Simulation summary

Crystal & Symmetry & System & Method & Remark & Result & experiment \\
\hline
Al3NPAs & P3m1 & (11-20) surface, 7.3 Å film & LDA & - & ionisation energy 5.47 eV & - \\
ZrSrBaGeO₆ & F4̄3m & lanthanum-on-barium substitution, 1 in 4 & PBEsol & - & ΔE_sub 0.94 eV & - \\
ordered KCl₀.₅Br₀.₅ & R3̄m & selenium-on-chlorine substitution, 25% Se & r2SCANh & - & calculated widest DOS gap near the Fermi level E_F 3.464 eV; calculated E_gap (HOMO-LUMO) 1.400 eV; total spin magnetic moment of the cell 1 Bohr magnetons; maximum spin magnetic moment on a single atom 0.516 Bohr magnetons & - \\
ordered Sn₀.₇₅Ge₀.₂₅Te & Pm3̄m & - & PET-MAD-S 1.6 (machine-learned potential) & - & V/N 31.2 Å³ per atom & - \\
WTiAgNaO₆ & R3 & - & LDA (VWN) & doubtful: it includes the strain energy of another functional's geometry & energy relative to the composition-weighted average of Na₂TiWO₆ and Ag₂TiWO₆ in their R3 forms -0.243 meV/atom & - \\
GeCrTe₃ & - & neutral vacancy on the chromium sublattice in a sheet, 30-atom cell & r2SCAN & doubtful & E_vac − E_F 5.41 eV & - \\
intermetallic MgAg₃ (100) & I4/mmm & 4.1 Å film & EAM (force field) & - & surface energy σ 0.78 J m⁻² & - \\
Fe2B & I4/mcm & (101) surface, 6.4 Å film & PBEsol & - & E_vac − E_F 4.43 eV & Fe2B (I4/mcm): work function = 3.3 eV \\